Calculations on Ba3Au2Cd2As4 (P-3m1, trigonal) with HSE06 hybrid DFT (remark: without LO-TO splitting) yield a highest Γ-point phonon frequency of 168 cm-1. With mTASK, we obtain for BaCaAu2Bi2 (P-3m1, trigonal) (on the lattice of BaCaAu2Sb2) a DOS near E_F (about ±0.2 eV) of 0.032 states/eV per atom. With r2SCAN+D3(BJ)-ATM, we obtain for BaSr2CaSe2S2 (P2/m, monoclinic) a directional harmonic mean hole mass ⟨1/m_h*⟩⁻¹ of 0.501 m0, a highest Gamma-point phonon wavenumber of the calculated cell of 230.8 cm-1 and a ΔE_mix vs. P2/m BaSr2CaSe4 and P2/m BaSr2CaS4 of 23.85 meV atom⁻¹. Calculations on K5AuIBr3 (Cm) with r2SCAN meta-GGA yield a mean atomic volume of 38.0 A^3/atom.